First-principles data

[GGA-PBEsol] Pt3Zn3Al2 [Pm], Sn substituting for Al (12-fold site), 1 in 8: energy of substitution = 1.7 eV
[PBE+D3(BJ)] trigonal S4 Sn1 Zr1 [#156], As-for-S substitution (As_{S}) (site 4 of 4), substitution level 1/16: length of lattice vector a = 3.647 Å, cell parameter along the c axis = 11.71 Å, mean dopant–neighbour distance over the 3 closest atoms = 2.736 Å, ΔV_atom/V_atom = 0.491 %
[GGA-PBE] LaTe3, neutral Te vacancy (6-fold site) in a sheet, 32-atom cell: geometric thickness (center to center of the outermost atoms) = 9.618 Å, average displacement of first-nearest-neighbor atoms away from the defect site = 0.040 Å, displacement d_max of the most displaced host atom = 0.076 Å
[GGA-PBE] Cd3SeTe2 [P31m], As substituting for Te (site 1 of 2), 25% As: theoretical largest eigenvalue gap in the neighborhood of the Fermi level = 0.327 eV, theoretical highest occupied to lowest unoccupied eigenvalue gap = 0.000 eV
[LDA] monoclinic Ge1 Hf1 N8 Si2 Sn2 [#6], neutral N vacancy (V_{N}) (site 1 of 8), simulation box of 28 atoms: average displacement of first-nearest-neighbor atoms away from the defect site = -0.165 Å, displacement d_max of the most displaced host atom = 0.291 Å
[HSE06@PBE] matlockite-type BaFCl (100), film thickness 6.6 Å: ionization energy = 7.0 eV
[PET-OMat-S+D3(BJ) (machine-learned potential)] trigonal S7 Se1 W4 [#156], As-for-S substitution (As_{S}) (site 7 of 7), substitution level 1/21: energy of substitution = 1.8 eV
[GGA-PBEsol] TaMo2 [Fmmm], (100) surface, 4.8 Å film: specific surface energy = 3.6 J m⁻²
[GGA-PBEsol] tetragonal Ge1 O4 Si1 (110) [#109], film thickness 4.3 Å: mean nearest-neighbour distance = 1.742 Å, extent of the slab's atomic coordinates along the surface normal = 4.013 Å, shortest interatomic contact = 1.705 Å
[GGA-PBEsol] rhombohedral Mg5 O8 Zn3 [#160]: length of lattice vector a = 2.997 Å, cell parameter along the c axis = 58.55 Å
[r²SCAN] CrGaO3 [R3c]: formation energy = -2.2 eV per atom
[GGA-PBEsol] orthorhombic Co4 Pd1 Pt3 [#47]: DOS near EF (about ±0.4 eV) = 1.198 states/eV per atom, spin polarization ratio near the Fermi energy = -58.69 %, Voigt–Reuss–Hill shear modulus = 120.3 GPa, isotropic Young's modulus in the Voigt–Reuss–Hill (VRH) scheme = 309.7 GPa, largest local spin magnetic moment μ_spin = 1.830 μB, ν (Hill average) = 0.287